wurtzite AlN [P63mc], vacancy-Sc pair (VAl–ScAl), charge -2, spin 1/2, about C1 symmetry, nucleus: Al with 4 N at 1.88 to 1.90 Å, 4.6 Å from the atom with the most spin | DFT-HSE06 | quadrupole coupling eQVzz/h of ²⁷Al: 2.16 MHz | field-gradient asymmetry η: 0.20 | net spin on the atom (in its Voronoi cell): 0.004 electrons | net s spin on the atom (in its PAW sphere): 0.001 electrons | net p spin on the atom (in its PAW sphere): 0.002 electrons | net d spin on the atom (in its PAW sphere): 0.001 electrons